DFT results

We ran r2SCAN on ZrIrPtZn [I-4m2] and found that its formation energy is -0.88 eV per atom.

When the Na3LaCl6(11-20) surface [R-3] (slab thickness = 7.0 Å) is calculated with PBEsol, the computed band gap is 4.41 eV.